- hexagonal ZrAuIn(112̄0) slab in P6₃/mmc, 7.2 Å thick film: HSE06 WF 4.26 eV
- triclinic V₂O₅ (vanadium(V) oxide) in P1̄, substitutional Re impurity at the vanadium site (5-fold site), 1 out of 8: rVV10 (remark: doubtful) energy of substitution 2.77 eV
- rhombohedral CoCuAl₅ in R3m: EAM (force field) (remark: doubtful: it relaxed to a cell whose proportions differ from the given one's by over 8%) volume 15.2 Å^3/atom
- monoclinic ordered PbS₀.₂₅Te₀.₇₅(100) slab in C2/m, 21.8 Å thick film: LDA ionization potential (IP) 5.18 eV
- rhombohedral ordered In₀.₆Ga₀.₄P₀.₈Sb₀.₂(112̄0) slab in R3m, 6.2 Å thick film: PBEsol surface energy γ 0.59 J m-2
- monoclinic YS₂ (yttrium disulfide) in C2/m, (010)-oriented surface, 4.3 Å thick film: HSE06 mean nearest-neighbor separation 2.416 Å, separation of the film's two opposite outermost atomic planes 2.794 Å, smallest interatomic separation 2.099 Å
- tetragonal W₄Rh₅Zn in P4/mmm: AM05 theoretical electronic band gap 0.00 eV
- tetragonal Fr₂PoCl₄Br₂(101) slab in I4/mmm, 12.4 Å thick film: PBEsol ionization potential (IP) 6.37 eV
- monoclinic Cu₄ScInAl₂S₄Se₄ in C2: PET-OMat-S (machine-learned potential) Debye temperature Θ_D from the average sound velocity 278.5 K
- orthorhombic Ag₂HgSI₂(100) slab in Cmc2₁, 20.3 Å thick film: r²SCAN EA 4.29 eV
- Ti2Al5 in C2/m, (100) surface, 17.0 Å film: PBEsol surface energy γ 2.02 J m-2
- rhombohedral IrCu₃ in R3̄m: LDA DOS within ~0.2 eV of E_F 0.562 states/eV per atom
- monoclinic Rh₃Ni₂CuAl₆ in C2/m: MACE-MPA-0 (machine-learned potential) volume 13.0 Å^3/atom
- orthorhombic Co₃Si(001) slab in Cmcm, 5.5 Å thick film: r²SCAN WF 4.82 eV
- rhombohedral Mg₂TeCl₂ in R3̄m, substitutional Sb impurity at the Te site, 1 out of 7: r2SCAN+D3(BJ) energy of substitution 1.90 eV
- Zr6C2N in P42/mnm: HISS DOS within ~0.4 eV of E_F 0.411 states/eV per atom